Simulation summary

Compound & System & Functional & Remark & Result \\
\hline
MoCl4 adsorbed on Mo(321) precovered with 12.6 NH per nm² & 1.11 nm² cell & RPBE//rev-vdW-DF2 & the same calculation in rev-vdW-DF2 missed its lab check on clean surfaces; it may split as it lands & Ead (negative = bound) -2.72 eV \\
CH3/Ru(0001) precovered with cod at a density of 1.3 nm⁻² & 1.59 nm² cell, cod: 1,5-cyclooctadiene & r²SCAN+rVV10//rev-vdW-DF2 & the same calculation in rev-vdW-DF2 missed its lab check on clean surfaces & Ead (negative = bound) -2.15 eV \\
N2H4 adsorbed on the Ir(211) surface precovered with 12.8 × 10^14 F atoms/cm² & slab cell with a surface area of 1.09 nm² & RPBE//rev-vdW-DF2 & the same calculation in rev-vdW-DF2 missed its lab check on clean surfaces; the layer rearranges into a higher form than its reference, and a lower one may exist & Ead (negative = bound) -2.42 eV; ΔΔE_ads vs. clean surface (positive = weaker binding) -1.19 eV \\